DFT results

When delta′-niobium(III) nitride (+2.4% [0001] uniaxial strain, lateral dimensions fixed) is calculated with PBE (remark: without LO-TO splitting), the highest Γ-point phonon frequency is 601 cm-1.